DD-r2SCAN predicts that S on O's site next to Sn on Si's site in alpha-quartz SiO2 (P3221) (net spin 1 μB at charge +1 and 0 μB at charge 0) has a (+/0) thermodynamic transition level above the valence band edge of 2.96 eV and a (+/0) thermodynamic transition level below the conduction band edge of 7.62 eV.
HSE06 gives the N–Sn complex (Nᵢ–Sn_{Hf}) in monoclinic HfO₂ (charge +2, spin 1/2, about C1 symmetry, nucleus: O with 4 Hf at 2.08 to 2.25 Å, 2.41 Å from the atom with the most spin) a principal component of A(¹⁷O) with the smallest absolute value of -8.45 MHz, a ¹⁷O A-tensor eigenvalue of intermediate magnitude of -8.47 MHz, a largest-magnitude principal value of the ¹⁷O hyperfine tensor of -18.6 MHz and a core-polarisation term of the isotropic ¹⁷O HFCC of 2.34 MHz.
harmonic transition-state theory on rev-vdW-DF2 gives the reaction RuCp2* → Ru(cyclo[CCHCHCHCH])(Cp)* + H* on Ru(0001) precovered with 7.5 CO per nm² (surface cell area 1.59 nm²) (remark: this method missed its lab check on clean surfaces' barriers; may be too fast, as any rise to the separated fragments isn't counted) a log10 of the rate constant of the forward reaction in s⁻¹ at 200 °C of 10.0, a log10 of the rate constant of the forward reaction in s⁻¹ at 300 °C of 10.6 and a log10 of the rate constant of the forward reaction in s⁻¹ at 400 °C of 11.0.
HSE06 predicts that the Si–C complex (Si_{Al}–C_{O}) in alpha-Al₂O₃ (charge 0, spin 1/2, about C1 symmetry, nucleus: Al with 5 O at 1.86 to 2.04 Å and 1 C at 2.00 Å, 2.0 Å from the atom with the most spin) (remark: the isotropic part lacks core polarization) has a ²⁷Al isotropic hyperfine coupling constant of 32.8 MHz and an axial part b of the aluminum-27 hyperfine interaction (A∥ = A_iso + 2b) of 5.08 MHz.